Simulation summary

r²SCAN gives KSrVO4 (space group P212121) (at 600 K) a heat-capacity-weighted anharmonic linewidth (% of frequency) of 6.8.
r²SCAN predicts that hexagonal Ta7BiO19 (space group P-6c2, no. 188) (at 300 K) has a heat-capacity-weighted anharmonic linewidth (% of frequency) of 5.6.
r²SCAN gives RbBaPO4 (space group Pnma) (at 300 K) a heat-capacity-weighted anharmonic linewidth (% of frequency) of 2.7.
r²SCAN gives monoclinic Ba2N2F (space group C2/c, no. 15) (at 300 K) a heat-capacity-weighted anharmonic linewidth (% of frequency) of 2.7.
r²SCAN predicts that monoclinic CuBSe2 (space group C2/m, no. 12) (at 300 K) has a heat-capacity-weighted anharmonic linewidth (% of frequency) of 2.7.
r²SCAN predicts that monoclinic SrSO3 (space group P2_1/m, no. 11) (at 600 K) has a heat-capacity-weighted anharmonic linewidth (% of frequency) of 4.9.
r2SCAN+rVV10 gives monoclinic DyO2H2Cl (space group P2_1/m, no. 11) (at 300 K) a heat-capacity-weighted anharmonic linewidth (% of frequency) of 2.0.
r²SCAN predicts that K2Sn(OH)6 (space group R-3) (at 300 K) has a heat-capacity-weighted anharmonic linewidth (% of frequency) of 3.2.
r2SCAN+U predicts that monoclinic RbVF4·2H2O (space group C2/c, no. 15) (at 300 K) has a heat-capacity-weighted anharmonic linewidth (% of frequency) of 5.8.
r²SCAN predicts that monoclinic Rb2LiLaB2O6 (space group P2_1/c, no. 14) (at 300 K) has a heat-capacity-weighted anharmonic linewidth (% of frequency) of 3.4.
r²SCAN predicts that Cs2LiLa(BO3)2 (space group Pbcm) (at 300 K) has a heat-capacity-weighted anharmonic linewidth (% of frequency) of 3.6.
r²SCAN gives Ga2Al2Sb2O9 (space group Pbam) (at 600 K) a heat-capacity-weighted anharmonic linewidth (% of frequency) of 5.5.
r²SCAN gives monoclinic BaLiBO3 (space group P2_1/c, no. 14) (at 300 K) a heat-capacity-weighted anharmonic linewidth (% of frequency) of 3.3.
r²SCAN gives cubic RhSrNaH6 (space group F-43m, no. 216) (at 300 K) a heat-capacity-weighted anharmonic linewidth (% of frequency) of 1.9.
r²SCAN gives orthorhombic FeMg2Na2H8 (space group Pbam, no. 55) (at 300 K) a heat-capacity-weighted anharmonic linewidth (% of frequency) of 3.3.
r²SCAN gives rhombohedral AgBS2 (space group R3c, no. 161) (at 300 K) a heat-capacity-weighted anharmonic linewidth (% of frequency) of 4.6.